CoFeRhSe4 in P4_122, #91
functional: r²SCAN
mean Bader effective charge QB of Co: 0.62 e
mean Bader effective charge QB of Fe: 0.89 e
mean Bader effective charge QB of Rh: 0.36 e
mean Bader effective charge QB of Se: -0.47 e

Fe5Ni4Cu in P-1, #2
functional: r²SCAN
E_f: -0.02 eV atom⁻¹